We ran rev-vdW-DF2 on Mo((CH3)3CN)(N(CH3)2) adsorbed on Si-terminated hexagonal MoSi2(10-11) and found that its max. Mo-N bond length (adsorbate) is 2.24 Å and its max. C-N bond length (adsorbate) is 1.52 Å.